{"compound": "YMn2Ga4", "space_group": "I4/mmm", "method": "DFT (PBEsol)", "magnetization M [μB/atom]": 0.56}
{"compound": "Au3Cu", "space_group": "Pm-3m", "system": "Be substituting for Au, 1 in 24", "method": "DFT (r2SCAN)", "density of states within about 0.4 eV of the Fermi energy [states/eV per atom]": 0.292}